r2SCAN shifted to the HSE06 gap gives LaGdN2 [R-3m] a real part of the refractive index at 589 nm with the electric field perpendicular to c of 2.58 and a c-axis refractive index at 589 nm of 2.76.